First-principles data

HSE06 gives P on O's site in α-Ga2O3 [R-3c] (charge +5, P relaxed off the site, like an interstitial beside a vacancy) a length of each of the 2 shortest P–O contacts, counting neighbors of P and of its unrelaxed position of 1.53 Å, a P–O bond-stretching force constant k (2 closest O among the neighbours of P and of its original site) of 37.1 eV/Å², a length of each of the 2 shortest P–Ga contacts, counting neighbors of P and of its unrelaxed position of 2.98 Å, a P–Ga bond-stretching force constant k (2 closest Ga among the neighbours of P and of its original site) of 2.7 eV/Å², a P···Ga contact distance for the 3rd to 4th closest of the Ga atoms adjacent to P or to its site before relaxation of 3.06 Å and a P–Ga stretching force constant for the 3rd to 4th nearest Ga among the neighbors of P and of its initial site of 1.7 eV/Å².